When La5YC3Se3 [Cm] is calculated with HSEsol (remark: doubtful: it includes the strain energy of another functional's geometry), the mixing energy relative to Y2CSe and La2CSe in the R-3m structure is 14.48 meV atom⁻¹.